Relaxed structures from a DFT study of the C vacancy at the Si core of the 30° Shockley partial in SiC (F-43m)

They can include metastable forms and reference structures, such as a clean host or a free molecule. Learned potentials proposed many of the starting structures, and made any amorphous part.

The defect in the dipole's cell (C287Si288, charge +2), relaxed in r2SCAN:
575
Lattice="16.4965 -15.1155 0.7512 15.6266 15.1155 -0.6638 0 0 12.3218" pbc="T T T"
C 9.604 7.227 -0.276
Si 20.341 5.348 -0.161
C 20.322 7.225 -0.171
Si 11.397 7.852 -0.201
Si 22.091 7.86 -0.227
C 11.41 9.769 -0.19
C 16.858 2.197 -0.051
Si 13.273 2.824 -0.091
Si 18.62 2.831 -0.073
C 13.223 4.712 -0.145
C 18.575 4.714 -0.121
Si 15.004 5.337 -0.123
C 14.984 7.226 -0.138
Si 16.766 7.85 -0.131
C 16.766 9.738 -0.111
Si 13.214 10.381 -0.126
Si 18.547 10.361 -0.127
C 18.562 12.247 -0.077
C 13.241 12.28 -0.068
Si 11.669 0.299 0.041
Si 16.941 0.312 0.035
Si 15.054 12.903 -0.035
C 9.974 -0.362 0.115
Si 9.988 -2.251 0.229
Si 20.633 -2.19 0.185
C 22.517 -5.338 0.318
C 24.315 -2.769 0.339
Si 8.252 -4.813 0.366
Si 24.304 -4.695 0.394
C 8.271 -2.994 0.36
C 6.462 -5.393 0.452
Si 4.703 -2.236 0.544
Si 26.119 -2.156 0.646
C 4.728 -0.339 0.654
Si 3.042 0.319 0.738
C 31.644 -0.315 0.821
Si 29.892 0.338 0.881
C 3.232 2.209 0.911
C 26.272 -0.273 0.968
Si 5.056 2.817 0.973
C 5.096 4.711 1.057
Si 26.512 2.934 1.167
C 26.543 4.789 1.181
Si 6.902 5.312 1.189
Si 8.704 7.863 1.239
C 7.364 -0.502 1.258
C 8.784 2.144 1.316
C 24.752 2.356 1.275
C 10.524 4.7 1.326
Si 22.996 5.388 1.293
C 22.986 7.253 1.296
Si 10.566 2.806 1.383
Si 21.275 2.845 1.412
C 15.905 4.712 1.426
C 21.24 4.726 1.37
Si 12.312 5.333 1.376
Si 17.678 5.339 1.418
C 12.299 7.232 1.353
C 17.657 7.224 1.405
Si 19.432 7.85 1.38
Si 14.089 7.854 1.396
C 19.427 9.73 1.397
C 14.096 9.75 1.415
Si 15.888 10.371 1.437
C 23.089 -0.314 1.518
C 14.184 2.196 1.473
C 19.523 2.203 1.472
Si 15.954 2.825 1.476
C 15.919 12.264 1.494
Si 17.713 12.895 1.488
C 12.528 -0.324 1.62
C 17.855 -0.318 1.588
Si 8.999 0.267 1.57
Si 14.284 0.31 1.585
Si 19.608 0.321 1.56
Si 24.709 0.544 1.622
C 14.393 -12.892 1.692
Si 16.185 -12.265 1.67
C 16.229 -10.378 1.73
Si 18.018 -9.753 1.742
Si 16.221 -4.716 1.739
C 16.176 -2.831 1.689
Si 12.611 -2.207 1.706
Si 17.944 -2.202 1.686
Si 12.692 -9.719 1.785
C 18.031 -7.863 1.765
C 12.691 -7.846 1.799
Si 14.467 -7.223 1.766
Si 19.818 -7.241 1.801
C 14.448 -5.342 1.753
C 19.81 -5.348 1.782
Si 10.887 -4.729 1.817
Si 21.593 -4.718 1.831
C 10.855 -2.85 1.78
C 21.557 -2.826 1.768
Si 7.356 -2.303 1.84
Si 23.326 -2.164 1.795
C 23.413 -7.89 1.918
Si 9.135 -7.24 1.899
C 9.124 -5.376 1.91
C 25.215 -5.335 1.96
Si 5.574 -4.765 2.008
C 5.585 -2.893 2.035
Si 27.014 -4.724 2.099
Si 5.792 0.272 2.111
C 27.055 -2.825 2.159
Si 28.874 -2.209 2.244
C 2.173 -0.325 2.266
Si 0.429 0.32 2.314
C 29.015 -0.314 2.401
Si 27.294 0.342 2.507
C 5.985 2.151 2.503
C 27.376 2.236 2.655
Si 25.658 5.403 2.742
Si 7.815 2.74 2.78
Si 23.887 2.958 2.845
C 7.811 4.661 2.765
C 23.879 4.804 2.825
Si 9.604 5.313 2.839
C 9.605 7.225 2.803
C 13.219 4.709 2.934
Si 20.345 5.349 2.919
C 14.983 7.227 2.94
C 20.325 7.228 2.909
Si 11.399 7.85 2.881
Si 16.767 7.852 2.948
Si 22.095 7.866 2.855
C 11.414 9.752 2.894
C 11.484 2.183 2.966
C 16.863 2.198 3.029
C 22.169 2.224 2.956
Si 13.267 2.818 2.99
Si 18.624 2.831 3.007
C 18.578 4.714 2.959
Si 15.002 5.336 2.957
C 16.77 9.743 2.968
Si 13.212 10.372 2.959
Si 18.555 10.367 2.953
C 13.251 12.267 3.026
C 18.591 12.259 3.001
C 15.2 -0.319 3.131
C 20.492 -0.312 3.133
Si 11.586 0.301 3.134
Si 16.953 0.313 3.116
Si 22.221 0.334 3.065
Si 15.053 12.899 3.051
C 17.053 -12.902 3.197
Si 18.854 -12.275 3.21
C 13.514 -2.837 3.246
Si 15.274 -2.203 3.218
C 9.791 -0.343 3.215
Si 13.528 -12.25 3.255
C 13.567 -10.367 3.305
C 18.903 -10.384 3.282
Si 20.7 -9.766 3.338
Si 15.349 -9.741 3.281
C 15.355 -7.857 3.302
Si 17.136 -7.232 3.302
C 11.787 -5.352 3.342
C 17.121 -5.345 3.288
Si 13.553 -4.718 3.294
Si 18.9 -4.72 3.305
C 18.856 -2.833 3.252
Si 9.943 -2.218 3.313
Si 20.626 -2.197 3.268
C 10.031 -7.856 3.415
C 20.72 -7.868 3.354
Si 11.803 -7.225 3.352
Si 22.513 -7.246 3.43
C 22.52 -5.333 3.397
C 24.329 -2.752 3.408
C 6.455 -5.376 3.534
Si 8.216 -4.733 3.453
Si 24.311 -4.686 3.463
C 8.177 -2.817 3.451
Si 4.763 -2.244 3.62
Si 26.171 -2.188 3.708
C 4.936 -0.351 3.711
Si 3.138 0.303 3.801
C 31.649 -0.321 3.919
C 26.417 -0.319 4.032
Si 29.913 0.326 3.969
Si 24.771 0.534 3.975
C 3.254 2.196 3.985
Si 5.07 2.806 4.046
C 5.101 4.705 4.13
Si 26.536 2.917 4.228
C 26.552 4.778 4.257
Si 6.903 5.31 4.264
Si 8.703 7.862 4.315
C 8.749 2.124 4.415
C 24.786 2.344 4.361
C 10.516 4.689 4.408
Si 22.994 5.391 4.385
C 12.299 7.221 4.434
C 22.984 7.254 4.382
Si 10.551 2.791 4.47
Si 21.271 2.848 4.499
C 15.905 4.712 4.506
C 21.238 4.728 4.455
Si 12.309 5.324 4.457
Si 17.678 5.339 4.498
C 17.655 7.223 4.485
Si 14.09 7.847 4.477
Si 19.431 7.848 4.46
C 14.099 9.742 4.498
C 19.424 9.728 4.48
Si 15.89 10.368 4.518
C 23.208 -0.274 4.624
Si 14.288 0.31 4.647
C 14.186 2.196 4.551
C 19.521 2.204 4.558
Si 15.956 2.825 4.555
C 15.925 12.261 4.574
Si 17.718 12.894 4.563
Si 16.181 -12.264 4.75
C 12.536 -0.327 4.668
C 17.851 -0.318 4.679
Si 19.601 0.321 4.657
C 14.392 -12.897 4.772
C 16.228 -10.377 4.811
Si 18.017 -9.75 4.822
C 18.031 -7.86 4.845
Si 14.467 -7.224 4.848
C 14.447 -5.343 4.836
Si 16.22 -4.716 4.821
C 10.856 -2.855 4.836
C 16.175 -2.832 4.773
C 21.575 -2.813 4.845
Si 12.611 -2.21 4.774
Si 17.942 -2.202 4.77
Si 8.927 0.259 4.822
Si 12.695 -9.723 4.863
C 12.693 -7.849 4.882
Si 19.819 -7.237 4.88
C 19.815 -5.343 4.862
Si 10.888 -4.733 4.884
Si 21.599 -4.71 4.907
Si 23.356 -2.145 4.868
C 23.413 -7.891 4.996
Si 9.134 -7.243 4.962
C 9.125 -5.38 4.957
C 25.215 -5.335 5.039
Si 5.571 -4.77 5.1
C 5.572 -2.902 5.147
Si 7.333 -2.297 5.101
Si 27.018 -4.739 5.175
C 27.06 -2.842 5.253
Si 28.877 -2.213 5.329
C 2.191 -0.325 5.319
Si 0.445 0.318 5.374
Si 5.715 0.288 5.365
C 29.011 -0.315 5.499
Si 27.274 0.346 5.552
C 5.951 2.175 5.602
C 7.336 -0.49 5.68
C 27.381 2.233 5.734
C 7.804 4.667 5.846
Si 25.657 5.396 5.816
Si 7.795 2.753 5.87
Si 23.901 2.898 5.916
C 23.889 4.768 5.907
Si 9.602 5.31 5.919
C 9.605 7.221 5.882
Si 22.091 7.86 5.937
C 11.5 2.184 6.044
C 22.172 2.225 6.038
C 13.222 4.71 6.015
C 18.575 4.713 6.041
Si 15.003 5.336 6.037
Si 20.341 5.348 6.001
C 14.983 7.225 6.023
C 20.321 7.225 5.991
Si 11.402 7.837 5.961
Si 16.765 7.849 6.029
C 11.42 9.74 5.971
Si 13.219 10.364 6.04
Si 18.546 10.361 6.035
Si 22.285 0.352 6.137
C 16.859 2.198 6.111
Si 13.273 2.823 6.069
Si 18.621 2.831 6.09
C 16.766 9.737 6.051
C 18.562 12.246 6.085
C 13.255 12.261 6.11
Si 15.065 12.894 6.134
C 15.183 -0.318 6.215
C 20.535 -0.306 6.208
Si 11.668 0.299 6.202
Si 16.944 0.313 6.2
C 17.057 -12.904 6.273
Si 13.532 -12.253 6.332
Si 18.859 -12.276 6.285
C 13.503 -2.833 6.327
C 18.863 -2.83 6.33
Si 15.268 -2.202 6.299
Si 20.634 -2.191 6.342
C 9.973 -0.363 6.275
C 13.569 -10.371 6.386
C 18.904 -10.386 6.357
Si 20.702 -9.772 6.414
Si 15.35 -9.742 6.361
C 15.356 -7.858 6.383
C 20.72 -7.871 6.433
Si 11.799 -7.224 6.432
Si 17.137 -7.232 6.382
C 11.777 -5.347 6.423
C 17.124 -5.345 6.368
Si 13.548 -4.716 6.375
Si 18.902 -4.718 6.384
Si 9.987 -2.251 6.389
C 10.024 -7.851 6.495
Si 22.512 -7.251 6.508
C 22.517 -5.338 6.477
Si 8.251 -4.812 6.528
Si 24.306 -4.696 6.537
C 8.271 -2.993 6.521
C 24.32 -2.764 6.49
C 6.461 -5.393 6.614
Si 4.702 -2.236 6.706
Si 26.14 -2.195 6.758
C 4.728 -0.339 6.817
Si 3.042 0.317 6.902
C 31.669 -0.324 7.004
Si 29.932 0.326 7.029
C 26.335 -0.305 7.059
C 3.231 2.208 7.073
Si 5.056 2.815 7.134
C 5.094 4.709 7.218
Si 26.521 2.912 7.291
C 26.549 4.768 7.336
Si 6.9 5.307 7.349
C 7.364 -0.502 7.418
Si 8.701 7.846 7.395
C 8.783 2.143 7.477
C 24.772 2.31 7.451
Si 10.565 2.804 7.544
C 10.523 4.698 7.487
C 21.24 4.727 7.535
Si 12.313 5.327 7.539
Si 22.996 5.386 7.457
C 12.301 7.224 7.518
C 22.985 7.252 7.461
Si 19.431 7.85 7.54
C 14.183 2.196 7.634
C 19.526 2.204 7.638
Si 15.953 2.826 7.637
Si 21.275 2.848 7.579
C 15.904 4.711 7.587
Si 17.677 5.34 7.579
C 17.656 7.223 7.566
Si 14.091 7.847 7.56
C 14.099 9.743 7.583
C 19.427 9.73 7.558
Si 15.891 10.367 7.602
C 23.16 -0.299 7.719
Si 8.999 0.267 7.731
Si 14.283 0.31 7.746
Si 19.62 0.322 7.731
C 15.923 12.26 7.663
Si 17.717 12.893 7.653
Si 16.191 -12.267 7.831
Si 17.947 -2.201 7.849
C 12.527 -0.324 7.78
C 17.864 -0.316 7.755
Si 24.809 0.498 7.79
C 14.398 -12.903 7.854
C 16.229 -10.38 7.891
Si 18.019 -9.754 7.902
Si 12.696 -9.727 7.939
C 18.031 -7.864 7.926
Si 14.467 -7.225 7.926
C 14.448 -5.344 7.914
C 19.811 -5.347 7.942
Si 16.222 -4.716 7.9
C 10.855 -2.851 7.941
C 16.179 -2.831 7.851
C 21.564 -2.824 7.926
Si 12.61 -2.208 7.867
Si 23.327 -2.169 7.938
C 12.692 -7.853 7.959
Si 19.818 -7.241 7.96
Si 10.887 -4.73 7.977
Si 21.592 -4.719 7.985
Si 7.356 -2.303 8.001
C 23.41 -7.895 8.078
Si 9.134 -7.241 8.059
C 9.123 -5.377 8.07
C 25.211 -5.347 8.117
Si 5.574 -4.764 8.169
Si 27.018 -4.782 8.245
C 5.585 -2.893 8.196
C 27.053 -2.848 8.304
Si 5.793 0.271 8.273
Si 28.883 -2.232 8.407
C 2.177 -0.327 8.436
Si 0.434 0.319 8.487
Si 27.343 0.399 8.48
C 28.994 -0.333 8.582
C 5.985 2.151 8.665
C 27.38 2.225 8.816
Si 7.815 2.738 8.941
C 7.81 4.659 8.926
Si 25.661 5.398 8.895
Si 23.895 2.939 9.002
C 23.887 4.788 8.985
Si 9.604 5.308 9
C 9.604 7.222 8.965
Si 11.4 7.839 9.045
Si 22.093 7.868 9.015
C 11.483 2.183 9.127
C 22.177 2.225 9.122
C 13.219 4.707 9.098
C 18.576 4.716 9.12
Si 15.002 5.334 9.119
Si 20.342 5.351 9.08
C 14.984 7.225 9.104
C 20.323 7.23 9.07
Si 16.768 7.85 9.11
C 16.773 9.741 9.132
C 11.412 9.752 9.058
Si 13.216 10.368 9.124
Si 18.557 10.366 9.115
Si 22.267 0.344 9.247
C 16.861 2.199 9.189
Si 13.266 2.817 9.152
Si 18.621 2.833 9.169
C 13.242 12.268 9.193
C 18.594 12.258 9.164
Si 15.052 12.899 9.215
C 15.198 -0.318 9.291
C 20.528 -0.309 9.303
Si 11.585 0.301 9.294
Si 16.952 0.314 9.276
C 17.053 -12.903 9.362
Si 18.856 -12.276 9.373
Si 13.552 -12.25 9.417
C 18.902 -10.385 9.444
Si 15.352 -9.742 9.441
C 17.123 -5.344 9.449
C 13.514 -2.837 9.406
C 18.864 -2.83 9.413
Si 15.275 -2.203 9.378
Si 20.636 -2.195 9.432
C 9.79 -0.343 9.376
C 13.566 -10.371 9.465
Si 20.699 -9.769 9.499
C 15.355 -7.857 9.463
C 20.716 -7.87 9.515
Si 11.803 -7.226 9.511
Si 17.137 -7.231 9.462
C 11.787 -5.353 9.502
Si 13.554 -4.718 9.455
Si 18.902 -4.719 9.466
Si 9.943 -2.218 9.474
C 10.033 -7.861 9.571
Si 22.508 -7.26 9.591
C 22.507 -5.343 9.558
Si 8.216 -4.732 9.614
Si 24.294 -4.747 9.625
C 8.177 -2.817 9.612
C 24.293 -2.784 9.566
C 6.454 -5.375 9.694
Si 26.099 -2.463 9.806
Si 4.764 -2.244 9.782
C 4.939 -0.35 9.873
Si 3.141 0.302 9.965
C 31.625 -0.319 10.086
Si 29.887 0.34 10.146
C 3.256 2.196 10.147
Si 5.071 2.805 10.207
Si 24.983 0.466 10.265
C 5.101 4.705 10.291
Si 26.542 2.941 10.4
C 26.556 4.788 10.412
Si 6.903 5.308 10.427
C 24.812 2.321 10.508
Si 22.993 5.391 10.539
C 22.984 7.254 10.537
Si 8.703 7.851 10.481
C 8.749 2.125 10.577
Si 10.552 2.791 10.632
C 10.516 4.69 10.57
C 21.237 4.729 10.613
Si 12.309 5.325 10.62
C 12.298 7.224 10.599
C 17.656 7.223 10.647
Si 14.09 7.848 10.64
Si 19.431 7.849 10.622
C 19.425 9.728 10.642
C 14.185 2.196 10.712
C 19.52 2.205 10.715
Si 15.955 2.825 10.716
Si 21.269 2.85 10.659
C 15.904 4.711 10.667
Si 17.678 5.339 10.659
C 14.098 9.744 10.66
Si 15.891 10.368 10.679
C 15.924 12.261 10.734
Si 17.718 12.895 10.723
C 12.535 -0.327 10.828
C 17.85 -0.317 10.834
C 23.286 -0.284 10.791
Si 14.287 0.31 10.807
Si 19.601 0.322 10.814
C 14.388 -12.89 10.941
Si 16.185 -12.261 10.915
C 16.177 -2.831 10.933
Si 12.61 -2.21 10.934
Si 17.944 -2.201 10.93
C 16.227 -10.376 10.973
Si 12.7 -9.715 11.024
Si 18.017 -9.749 10.984
C 18.031 -7.859 11.006
C 12.694 -7.845 11.041
Si 14.469 -7.221 11.009
Si 19.819 -7.238 11.043
C 14.448 -5.341 10.996
C 19.815 -5.342 11.023
Si 10.888 -4.733 11.044
Si 16.221 -4.715 10.982
C 10.856 -2.856 10.996
C 21.581 -2.812 11.009
Si 8.928 0.259 10.983
Si 9.135 -7.243 11.12
C 9.125 -5.38 11.115
Si 21.598 -4.712 11.076
Si 23.36 -2.158 11.062
C 23.412 -7.893 11.157
C 25.208 -5.339 11.203
Si 5.571 -4.769 11.261
Si 27.007 -4.748 11.335
C 5.573 -2.902 11.309
Si 7.334 -2.297 11.262
C 27.016 -2.765 11.388
Si 28.855 -2.187 11.479
C 2.187 -0.323 11.477
Si 0.439 0.32 11.536
Si 5.717 0.289 11.526
C 28.897 -0.288 11.627
C 7.337 -0.49 11.842
Si 27.162 0.456 11.816
C 5.953 2.176 11.763
C 27.376 2.297 11.923
Si 7.796 2.754 12.032
C 7.805 4.669 12.008
Si 25.656 5.402 11.98
Si 23.9 2.903 12.07
C 23.888 4.772 12.051
Si 9.603 5.314 12.082
C 11.5 2.185 12.206
C 22.172 2.22 12.186
Si 22.279 0.342 12.289
C 17.057 -12.902 12.435
Si 18.86 -12.275 12.447
C 15.181 -0.318 12.374
C 20.523 -0.306 12.35
Si 13.537 -12.233 12.506
C 13.57 -10.358 12.548
C 18.904 -10.385 12.518
Si 15.352 -9.736 12.525
C 15.357 -7.854 12.544
Si 17.138 -7.23 12.544
C 17.124 -5.343 12.529
Si 13.548 -4.715 12.536
Si 18.902 -4.718 12.547
C 13.503 -2.833 12.487
C 18.862 -2.83 12.491
Si 15.268 -2.202 12.459
Si 20.702 -9.771 12.576
C 20.72 -7.871 12.595
Si 11.799 -7.221 12.593
C 11.777 -5.346 12.583
C 10.024 -7.846 12.653
Si 22.511 -7.251 12.673
